Calculated properties

Crystal & Case & Method & Remark & Segregation energy from the film's middle (negative if favorable) [eV per Al] \\
\hline
substrate-free HfO2 film 6 cation layers thick, cut parallel to the (-111) plane of the monoclinic P21/c crystal & bare, doped with 1 Al for Hf and 1 F for O per 44 Å² cell, dopants in the second cation layer & LDA on r²SCAN+rVV10 geometries & the same calculation in r2SCAN+rVV10 missed its lab check & -0.202 \\